DFT results

| Compound | Symmetry | Method | Result |
|---|---|---|---|
| TbPtSn | Pnma | r2SCAN meta-GGA | average imaginary part of the interband relative permittivity (800–2500 nm) 23 |
| tetragonal YScAg2 | P4/mmm | r2SCAN meta-GGA | plasma frequency 4.59 eV; r.m.s. Fermi speed 5.20 ×10⁵ m/s; ρλ 12.7 ×10⁻¹⁶ Ω m²; minimum plasma frequency 3.89 eV; maximum plasma energy ħω_p 4.90 eV; product of bulk resistivity and mean free path (ρ0λ) along the optimal axis 11.5 ×10⁻¹⁶ Ω m² |
| monoclinic C3H5N9O4 | P2_1/m | r2SCAN+rVV10 | N 2p electron count per atom (filled states) 3.0; centre of gravity of the occupied N 2p states with respect to the top of the valence band -5.60 eV |
| tetragonal Ag2GaAlO4 | I-4 | r2SCAN meta-GGA | C16 -1.4 GPa |